First-principles data

Crystal; Symmetry; Case; Theory; Remark; Result; experiment
keatite (silicon dioxide); -; point defect Fe_{Si} (site 1 of 2), 1-in-12 replacement; DD-r²SCANH; doubtful; calculated largest energy gap near the Fermi level 4.106 eV; undoped SiO2 (quartz, P3121): band gap = 9.0 eV (approximate)
gamma-molybdenum monocarbide; -; point defect Ge_{Mo}, 1-in-18 replacement; PET-OMat-S (machine-learned potential); -; substitution energy E_sub 4.54 eV; -
monoclinic Hf₃Pt₂Se₁₀; C2/m, No. 12; -; r²SCAN+D3(BJ); -; "unit cell dimension a 13.94 Å; unit-cell edge length b 3.729 Å; unit-cell parameter c 13.97 Å; β (conventional cell) 90.98 °"; -
LaZn3N3; P63/mmc; Al substituting for Zn (4-fold site), 1 in 18; DFT (r2SCAN); -; "unit cell dimension a 3.479 Å; unit-cell parameter c 17.70 Å; mean dopant–neighbour distance over the 4 closest atoms 1.952 Å; per-atom volume change ΔV/V0 -0.671 %"; -
trigonal Pt₂Ge; P31m, No. 157; point defect Nb_{Pt} (11-fold site), 1-in-18 replacement; DFT (r2SCAN); doubtful: it includes the strain energy of another functional's geometry; substitution energy E_sub -0.01 eV; -
InGa2As2Sb; Imm2; -; hybrid DFT (HSE06); -; calculated band gap Eg 0.32 eV; -
(100)-oriented tetragonal BaMnRuP₂ surface; I-4m2, No. 119; thickness t = 7.8 Å; rMS-RPBEl; -; workfunction 3.58 eV; -
(101)-oriented tetragonal Zr₂Ni₂Sb surface; P4/mbm, No. 127; thickness t = 9.6 Å; HSEsol; -; calculated band gap Eg 0.00 eV; -
orthorhombic CaSn₂S₅; Pmmn, No. 59; point defect V_{Ca}⁰, 32-site supercell, all Δμ = 0 relative to the elemental phases; PET-OMat-S+D3(BJ) (machine-learned potential); -; E_form 6.64 eV; -
tetragonal ordered RhGa₀.₂₅Al₀.₇₅; P4/mmm, No. 123; -; DFT-PBEsol; -; calculated band gap Eg 0.00 eV; -
FeCo4; P-6m2; Pd substituting for Co (site 1 of 5), 12.5% Pd; DFT (r2SCAN); -; "density of states N(E) averaged over approximately EF ± 0.4 eV 0.850 states/eV per atom; near-EF spin polarization -69.32 %; cell spin magnetic moment 18.07 μ_B; highest spin moment of any atom 2.827 μ_B"; -
monoclinic Sb₂AsS₂; C2/m, No. 12; point defect Ta_{Sb} (5-fold site), 1-in-12 replacement; vdW-DF2; doubtful: it includes the strain energy of another functional's geometry; substitution energy E_sub -1.55 eV; -
triclinic SnSi₆C₂Ge₅; P1, No. 1; point defect As_{Ge} (site 1 of 5), 1-in-10 replacement; rev-vdW-DF2; -; density of states N(E) averaged over approximately EF ± 0.4 eV 0.143 states/eV per atom; -
(001)-oriented monoclinic Nb₂VC₂ surface; C2/m, No. 12; thickness t = 22.1 Å; r²SCAN+D3(BJ)-ATM+SOC; -; E_surf 3.01 J m⁻²; -
K2NaZnF6; Fm-3m; (110) surface, 8.8 Å film; hybrid DFT (HSE06); -; workfunction 8.56 eV; -
(110)-oriented monoclinic manganese gallate surface; C2/m, No. 12; thickness t = 11.5 Å; r²SCAN+rVV10; not the ground state; highest spin moment of any atom 4.319 μ_B; -